Calculated properties

- Gd₂C (digadolinium carbide) (R-3m), -3% uniaxial strain along [0001]: r2SCAN average DOS within approximately ±0.2 eV of the Fermi level 0.514 states/eV per atom, average electron speed at the Fermi level 3.305 10⁵ m/s, spin polarisation in the vicinity of the Fermi level 19.53 %, largest atomic spin magnetic moment 7.208 Bohr magnetons, E(ε) − E(0) 4.237 meV atom⁻¹, uniaxial stress σ (positive in tension) -1.018 GPa
- HfGaS₂ (R-3m): PBEsol average DOS within approximately ±0.2 eV of the Fermi level 0.423 states/eV per atom, average electron speed at the Fermi level 5.747 10⁵ m/s, G_Hill 16.10 GPa, modulus of elasticity (Hill average) 42.93 GPa, C11 104.6 GPa, C12 26.28 GPa
- Cr3Si-type Nb₃Pt, -1% biaxial strain in the (110) plane: r2SCAN+SOC average DOS within approximately ±0.2 eV of the Fermi level 1.212 states/eV per atom, E(ε) − E(0) 3.699 meV atom⁻¹, mean in-plane stress σ_∥ (positive = tensile) -3.573 GPa
- W (wolfram) (Pm-3n): OFR2 (remark: doubtful: the average over energy may be far from the value at the Fermi level itself, and can even change the other way) average DOS within approximately ±0.2 eV of the Fermi level 0.353 states/eV per atom
- MoNi₇ (P-6m2): r2SCAN average DOS within approximately ±0.2 eV of the Fermi level 1.091 states/eV per atom
- A15 Mo₃Pt, -1% biaxial strain in the (001) plane: MS1 average DOS within approximately ±0.2 eV of the Fermi level 0.986 states/eV per atom, E(ε) − E(0) 5.866 meV atom⁻¹, mean in-plane stress σ_∥ (positive = tensile) -6.144 GPa
- MnPd₄Cu₃Ni (Fmm2): LDA average DOS within approximately ±0.2 eV of the Fermi level 0.635 states/eV per atom, spin polarisation in the vicinity of the Fermi level -4.43 %, largest atomic spin magnetic moment 3.579 Bohr magnetons
- Pd2PtNiSi4 (Amm2): OFR2 average DOS within approximately ±0.2 eV of the Fermi level 0.243 states/eV per atom
- FeCo2Se4 (C2/m): optB88-vdW average DOS within approximately ±0.2 eV of the Fermi level 0.717 states/eV per atom, spin polarisation in the vicinity of the Fermi level -26.53 %, largest atomic spin magnetic moment 2.561 Bohr magnetons
- TiOCl (titanium(III) oxide chloride) (Pmmn), -1.5% uniaxial strain along [010]: rev-vdW-DF2 (remark: doubtful: the average over energy may be far from the value at the Fermi level itself, and can even change the other way) average DOS within approximately ±0.2 eV of the Fermi level 0.509 states/eV per atom
- Mn₂CoS₂O₄ (Cm), -0.8% uniaxial strain along [010]: rev-vdW-DF2 average DOS within approximately ±0.2 eV of the Fermi level 0.380 states/eV per atom, spin polarisation in the vicinity of the Fermi level 70.12 %, largest atomic spin magnetic moment 2.752 Bohr magnetons
- Hf2CSe (P63/mmc): SCAN average DOS within approximately ±0.2 eV of the Fermi level 0.163 states/eV per atom
- Zr₆AlGaP (P-6): MS0 average DOS within approximately ±0.2 eV of the Fermi level 0.881 states/eV per atom
- Pd₂PtCu₅ (Cmmm): r2SCAN average DOS within approximately ±0.2 eV of the Fermi level 0.456 states/eV per atom
- NbAuIn (P6₃/mmc), on the lattice of NbAuAl: SCAN average DOS within approximately ±0.2 eV of the Fermi level 0.611 states/eV per atom
- TiNiGe (P-6m2), on the lattice of TiIrGe: r2SCAN average DOS within approximately ±0.2 eV of the Fermi level 0.600 states/eV per atom, average electron speed at the Fermi level 2.740 10⁵ m/s, spin polarisation in the vicinity of the Fermi level -13.40 %, G_Hill 59.99 GPa, modulus of elasticity (Hill average) 151.4 GPa, C11 192.5 GPa
- CuCo₇ (P-6m2): HSE06 (remark: doubtful: the cell isn't fully relaxed) average DOS within approximately ±0.2 eV of the Fermi level 0.255 states/eV per atom, spin polarisation in the vicinity of the Fermi level -9.95 %, largest atomic spin magnetic moment 2.283 Bohr magnetons
- Mn₂MoN (P-6m2): HSE06 average DOS within approximately ±0.2 eV of the Fermi level 0.560 states/eV per atom, spin polarisation in the vicinity of the Fermi level 7.67 %, largest atomic spin magnetic moment 2.803 Bohr magnetons
- PbHgSe₂ (Amm2), at 1 GPa: vdW-DF3-opt2 average DOS within approximately ±0.2 eV of the Fermi level 0.360 states/eV per atom, average electron speed at the Fermi level 4.013 10⁵ m/s
- Y₄SiSe₃ (I4/mmm): PBEsol average DOS within approximately ±0.2 eV of the Fermi level 0.335 states/eV per atom
- Mo₅V₃ (Cmmm): PBEsol average DOS within approximately ±0.2 eV of the Fermi level 0.530 states/eV per atom
- LaPt₄CuGa₂ (C2/m): r2SCAN average DOS within approximately ±0.2 eV of the Fermi level 0.391 states/eV per atom
- LuZrSi₂ (Amm2): r2SCAN+D3(BJ) average DOS within approximately ±0.2 eV of the Fermi level 0.383 states/eV per atom, average electron speed at the Fermi level 4.338 10⁵ m/s
- Rh₅Co (P-3m1), +0.5% biaxial strain in the (0001) plane: HSE06 average DOS within approximately ±0.2 eV of the Fermi level 0.730 states/eV per atom, spin polarisation in the vicinity of the Fermi level -12.34 %, largest atomic spin magnetic moment 2.328 Bohr magnetons
- Ir₂AgCu₃Al₂ (R3m): optB88-vdW average DOS within approximately ±0.2 eV of the Fermi level 0.430 states/eV per atom
- Ru9Ni (P-6m2), -2.4% biaxial strain in the (0001) plane: vdW-DF3-opt1 average DOS within approximately ±0.2 eV of the Fermi level 0.888 states/eV per atom
- As₂Ga₂S₃Te₃ (R3m), +1% biaxial strain in the (0001) plane: LAK (remark: doubtful: the average over energy may be far from the value at the Fermi level itself, and can even change the other way) average DOS within approximately ±0.2 eV of the Fermi level 0.091 states/eV per atom
- PuSi (Pnma): HSE06 average DOS within approximately ±0.2 eV of the Fermi level 0.292 states/eV per atom, spin polarisation in the vicinity of the Fermi level 25.09 %, largest atomic spin magnetic moment 5.062 Bohr magnetons
- YAg₂In₂ (I4/mmm): PBEsol average DOS within approximately ±0.2 eV of the Fermi level 0.479 states/eV per atom, C11 70.57 GPa, C12 98.98 GPa, C13 67.66 GPa, C33 116.0 GPa, C44 25.09 GPa
- RhCo2CuAl4 (R-3m): PBEsol average DOS within approximately ±0.2 eV of the Fermi level 0.587 states/eV per atom
- Ti₄AgAl₅ (P4/mmm), +2.4% uniaxial strain along [001]: vdW-DF3-opt1 average DOS within approximately ±0.2 eV of the Fermi level 0.737 states/eV per atom, E(ε) − E(0) 2.449 meV atom⁻¹, uniaxial stress σ (positive in tension) 2.135 GPa
- ZrRuCo₄ (F-43m), +2% biaxial strain in the (001) plane, other dimensions held: PBEsol average DOS within approximately ±0.2 eV of the Fermi level 1.145 states/eV per atom, spin polarisation in the vicinity of the Fermi level -59.75 %, largest atomic spin magnetic moment 1.489 Bohr magnetons, mean in-plane stress σ_∥ (positive = tensile) 9.036 GPa